First-principles data

[HSEsol] W3VSe8 [Pmm2, no. 25], biaxially strained by -1.5% in the (010) plane: calculated band gap = 0.00 eV
[mBEEF] CoBa2B2O6 [R-3m, no. 166]: calculated band gap = 0.00 eV
[DFT-HSE06] InNa3Cl6 [R3, no. 146], external pressure of 3 GPa: calculated band gap = 5.36 eV
[PBEsol+D3(BJ)] Bi2K2RbCs3 [P3m1, no. 156]: calculated band gap = 0.00 eV
[DFT-PBEsol] TaHfS2Se2, atomically thin sheet, +1.2% equibiaxial in-plane strain: calculated band gap = 0.00 eV
[optB86b-vdW] Ni4PdCoPt2Si4 [Amm2, no. 38], biaxially strained by -0.5% in the (001) plane: calculated band gap = 0.00 eV
[TASK] Al3InSbAs3 [P3m1, no. 156]: calculated band gap = 1.45 eV
[WC] CuPt [C2, no. 5], lattice fixed to that of NiCu: calculated band gap = 0.00 eV